Computed values

According to r2SCAN+rVV10, a film of Ni2In3(01-11) [P-3m1] on CoGa(110) [Pm-3m] has an interfacial work of separation of 2.32 J m-2, a shortest distance across the interface of 2.33 Å and a ΔΦ (Ni2In3 relative to CoGa) of -0.68 eV.

According to r2SCAN+rVV10, Ce(111) on B-ended TiB2(0001) (aluminium diboride structure) has an interfacial work of separation of 4.94 J m-2, a work of adhesion Wad (at most 2γ_metal) of 2.87 J m-2, a θc of 0 degrees and an interfacial distance of 2.02 Å.

At the r2SCAN+rVV10 level, bilayer Nb2AgSe4 (remark: this method failed a lab check: work of separation) shows a work of adhesion of 0.409 J m-2.

At the r2SCAN+rVV10 level, a film of B13C2(0001) [R-3m] on GdScO3(110) [Pnma] (remark: this method failed a lab check: work of separation) shows an interfacial work of separation of 2.85 J m-2.

At the r²SCAN level, the YSe–SiGe(001) interface shows an interfacial energy of 0.21 J m-2.

According to r²SCAN, Bi on AlN(0001) has an interfacial energy of 1.97 J m-2.

According to r2SCAN+rVV10, C2/m Gd3BiO3(20-1) on I4/mcm BaTe2(101) has an interfacial work of separation of 1.61 J m-2, a shortest distance across the interface of 2.89 Å and an interfacial dipole energy of 0.24 eV.

According to r²SCAN, the V3Pd–c-BN(001) interface has an interfacial energy of 3.10 J m-2.

According to r2SCAN+rVV10, a film of CoSn(10-10) [P6/mmm] on Ir2Si(001) [Pnma] has an interfacial work of separation of 4.42 J m-2, a shortest distance across the interface of 2.47 Å and a ΔΦ (CoSn relative to Ir2Si) of -0.73 eV.

According to r2SCAN+rVV10, Fddd TiGe2(010) on Fm-3m SrS(100) has a shortest distance across the interface of 2.57 Å and an interfacial dipole energy of 1.90 eV.

At the r²SCAN level, largely disordered Sr3Al on amorphous HfSiO4 with 2 O/nm² between them (remark: a learned potential made the glass; this method failed its lab check) shows an effective work function of 3.811 eV.

According to HSE06, the ZnSe(110) [F-43m]/AlP(110) [F-43m] heterointerface (remark: this method missed its lab check) has a ΔEc (ZnSe relative to AlP) of 0.05 eV.

According to r2SCAN+rVV10 with HSE06 band edges, the V2O5(001) [P21/m]/LuNbO4(22-1) [C2/c] heterointerface has a ΔEv (V2O5 relative to LuNbO4) of -1.68 eV and a ΔEc (V2O5 relative to LuNbO4) of -4.05 eV.

At the a dielectric-dependent hybrid with spin–orbit coupling level, the KNbO3/LaAlxSc1−xO3 (x = 0.25) interface, strained to SrHfO3 (001) shows a ΔEv (KNbO3 relative to LaAl0.25Sc0.75O3) of 0.296 eV, a calculated energy gap of KNbO3 of 2.716 eV and a calculated energy gap of LaAl0.25Sc0.75O3 of 6.186 eV.

According to r2SCAN+rVV10 with HSE06 band edges, a bilayer with WSSe on top of MoTe2 has a ΔEc (WSSe relative to MoTe2) of 0.376 eV.

At the r2SCAN+rVV10 with HSE06 band edges level, the ZnTe(110) [F-43m]/CuAlTe2(110) [I-42d] heterointerface shows a ΔEv (ZnTe relative to CuAlTe2) of -0.17 eV.

At the r2SCAN+rVV10 with HSE06 band edges level, NiAs(10-10) [P63/mmc]/AlAs(110) [F-43m] (remark: this method failed a lab check: a barrier's change between two metals on one substrate) shows a Schottky barrier Φn of 0.93 eV and a Schottky barrier Φp of 1.05 eV.

At the r2SCAN+rVV10 level, monolayer α-In2Se3 (octahedral In down) on TiTe2 shows a work per unit area to rigidly separate the interface of 0.254 J m-2, an interlayer distance of 3.51 Å, a contact work function of 4.996 eV and a vacuum level with the sheet relative to that without it of -1.025 eV.

At the r2SCAN+rVV10 level, a film of GeTe(100) [Fm-3m] on MgGeP2(001) [I-42d] shows a shortest distance across the interface of 2.37 Å.

At the r2SCAN+rVV10 with HSE06 band edges level, WC(10-11) [P-6m2]/BiFeO3(11-20) [R3c] (remark: this method failed a lab check: a barrier's change between two metals on one substrate) shows a Schottky barrier Φn of 1.36 eV and a Schottky barrier Φp of 2.02 eV.

According to r²SCAN, the NiSb2–Si(111) interface has an interfacial energy of 0.40 J m-2.

According to r2SCAN+rVV10, a film of KSmS2(10-14) [R-3m] on BaCu4S3(011) [Cmcm] has an interfacial work of separation of 0.80 J m-2, a shortest distance across the interface of 2.27 Å and an interfacial dipole energy of -0.93 eV.

At the r2SCAN+rVV10 with HSE06 band edges level, C(0001) [P63/mmc]/PbZrO3(100) [Pbam] (remark: this method failed a lab check: a barrier's change between two metals on one substrate) shows a Schottky barrier Φn of 2.48 eV and a Schottky barrier Φp of 1.05 eV.

According to r2SCAN+rVV10, F-43m InSb(100) on Pm-3m BaSnO3(100) has an interfacial work of separation of 1.05 J m-2, a shortest distance across the interface of 2.16 Å and an interfacial dipole energy of 0.34 eV.